Calculated properties

low-density amorphous InGaZnO₄ (5.24 g/cm³), O atom (bonded to 2 Ga and 1 Zn; 3.53 Å from the defect) at interstitial H (charge +1; as a hydroxyl; nearest metals Zn at 2.7 Å, Zn at 2.7 Å, Zn at 2.7 Å, Zn at 3.5 Å and In at 3.8 Å) by r²SCAN (remark: such values missed their lab check; a learned potential made the glass) => quadrupole coupling C_Q of ¹⁷O 5.95 MHz, field-gradient asymmetry η 0.41